We ran binary-encounter-Bethe (BEB) theory on G0W0 levels//ωB97X-D3(BJ) on gaseous AlCl(NEtMe) (name: chloro(ethylmethylamido)aluminium) (remark: not checked against measurements) and found that its total electron ionization cross section at 70 eV is 18.1 Å², its total electron ionization cross section at 100 eV is 17.3 Å², its total electron ionization cross section at 200 eV is 13.3 Å², its total electron ionization cross section at 500 eV is 7.64 Å² and its total electron ionization cross section at 1000 eV is 4.59 Å².

We ran binary-encounter-Bethe (BEB) theory on G0W0 levels//ωB97X-D3(BJ) on gaseous SiClBrI (name: bromochloroiodosilyl radical) (remark: not checked against measurements) and found that its total electron ionization cross section at 70 eV is 16.1 Å², its total electron ionization cross section at 100 eV is 14.9 Å², its total electron ionization cross section at 200 eV is 10.9 Å², its total electron ionization cross section at 500 eV is 6.04 Å² and its total electron ionization cross section at 1000 eV is 3.57 Å².

When gaseous Sn(allyl)Me3 (name: (allyl)trimethyltin) is calculated with binary-encounter-Bethe (BEB) theory on G0W0 levels//ωB97X-D3(BJ) (remark: not checked against measurements), the total electron ionization cross section at 70 eV is 22.5 Å², the total electron ionization cross section at 100 eV is 21.4 Å², the total electron ionization cross section at 200 eV is 16.5 Å², the total electron ionization cross section at 500 eV is 9.41 Å² and the total electron ionization cross section at 1000 eV is 5.64 Å².

When gaseous IrO (name: iridium monoxide) is calculated with binary-encounter-Bethe (BEB) theory on G0W0 levels//ωB97X-D3(BJ) (remark: not checked against measurements; a ground state's spin is unsure), the total electron ionization cross section at 70 eV is 8.82 Å², the total electron ionization cross section at 100 eV is 8.62 Å², the total electron ionization cross section at 200 eV is 7.00 Å², the total electron ionization cross section at 500 eV is 4.23 Å² and the total electron ionization cross section at 1000 eV is 2.59 Å².

When gaseous CoCl(CO) (name: carbonylchlorocobalt) is calculated with binary-encounter-Bethe (BEB) theory on G0W0 levels//ωB97X-D3(BJ) (remark: not checked against measurements), the total electron ionization cross section at 70 eV is 9.75 Å², the total electron ionization cross section at 100 eV is 9.97 Å², the total electron ionization cross section at 200 eV is 8.72 Å², the total electron ionization cross section at 500 eV is 5.64 Å² and the total electron ionization cross section at 1000 eV is 3.58 Å².

We ran binary-encounter-Bethe (BEB) theory on G0W0 levels//ωB97X-D3(BJ) on gaseous RuMeCl2 (name: dichloro(methyl)ruthenium) (remark: not checked against measurements) and found that its total electron ionization cross section at 70 eV is 15.9 Å², its total electron ionization cross section at 100 eV is 15.4 Å², its total electron ionization cross section at 200 eV is 12.1 Å², its total electron ionization cross section at 500 eV is 7.07 Å² and its total electron ionization cross section at 1000 eV is 4.28 Å².

When gaseous GeBr3 (name: tribromogermyl radical) is calculated with binary-encounter-Bethe (BEB) theory on G0W0 levels//ωB97X-D3(BJ) (remark: not checked against measurements), the total electron ionization cross section at 70 eV is 16.1 Å², the total electron ionization cross section at 100 eV is 14.9 Å², the total electron ionization cross section at 200 eV is 11.0 Å², the total electron ionization cross section at 500 eV is 6.06 Å² and the total electron ionization cross section at 1000 eV is 3.58 Å².

When gaseous YCp2H (name: bis(cyclopentadienyl)hydridoyttrium) is calculated with binary-encounter-Bethe (BEB) theory on G0W0 levels//ωB97X-D3(BJ) (remark: not checked against measurements), the total electron ionization cross section at 70 eV is 29.4 Å², the total electron ionization cross section at 100 eV is 28.2 Å², the total electron ionization cross section at 200 eV is 22.0 Å², the total electron ionization cross section at 500 eV is 12.7 Å² and the total electron ionization cross section at 1000 eV is 7.68 Å².

We ran binary-encounter-Bethe (BEB) theory on G0W0 levels//ωB97X-D3(BJ) on gaseous SnCl3(NMe2) (name: trichloro(dimethylamido)tin) (remark: not checked against measurements) and found that its total electron ionization cross section at 70 eV is 21.7 Å², its total electron ionization cross section at 100 eV is 20.8 Å², its total electron ionization cross section at 200 eV is 16.1 Å², its total electron ionization cross section at 500 eV is 9.23 Å² and its total electron ionization cross section at 1000 eV is 5.54 Å².

When gaseous SbMe2(OiPr) (name: isopropoxodimethylantimony) is calculated with binary-encounter-Bethe (BEB) theory on G0W0 levels//ωB97X-D3(BJ) (remark: not checked against measurements), the total electron ionization cross section at 70 eV is 22.0 Å², the total electron ionization cross section at 100 eV is 21.2 Å², the total electron ionization cross section at 200 eV is 16.5 Å², the total electron ionization cross section at 500 eV is 9.57 Å² and the total electron ionization cross section at 1000 eV is 5.77 Å².